Task: estimate the DFT-r2SCAN result for an O atom (bonded to 2 In and 1 Ga; 2.93 Å from the defect) at an O vacancy (charge 0; the missing O was bonded to 2 Ga and 1 Zn; nearest metals Zn at 1.4 Å, Ga at 1.7 Å, Ga at 2.8 Å, Ga at 3.6 Å and In at 3.7 Å) in amorphous InGaZnO4 of low density (5.24 g/cm³) (remark: not checked against measurements; a learned potential made the glass; with the core hole its sign may differ).
Answer: O 1s binding energy shift in the initial-state approximation, relative to the O mean in the pristine film -0.17 eV and change in the atom's initial-state O 1s binding energy on introducing the defect 0.00 eV